Computed values

Formula & Case & Functional & Remark & Defect formation energy at mid-gap [eV] & Ground-state defect charge for E_F − E_V = E_g/2 [e] \\
\hline
α-gallia & Rh atom occupying a Ga lattice site (Rh_Ga), using elemental reference phases for the atomic chemical potentials & r2SCAN with HSE06 band edges & not checked against measurements & 3.20 & 0.00 \\